Within r²SCAN, an extra Sb atom in amorphous Si2N2O (charge -1, mean over cells' lowest sites) (remark: this method missed its lab check; a learned potential made the glass; the guest binds to a flaw of the glass in some cells) is found to have a d_min(Sb–X), X = any neighbouring atom of 2.22 Å.